DFT (PBEsol) gives HfTi3Si4 [P21/m] (P21/m order with 40% unlike pairs) (remark: doubtful: it includes the strain energy of another functional's geometry) an energy relative to the P21/m ordering with 30% unlike pairs of -1.412 meV/atom. PET-OMat-S (machine-learned potential) gives ScTi$_{3}$N$_{4}$ [Pm$\bar{3}$m] a heat of formation of -1.81 eV atom⁻¹. revPBE gives half-Heusler LiCdP a m$_{e}$* of 0.07 m₀. PET-OMAD-S (machine-learned potential) gives NbWMo5 [Fmm2] (+1.6% uniaxial strain along [001]) a strain energy of 2.781 meV/atom and an applied uniaxial stress (σ > 0 for tension) of 3.507 GPa.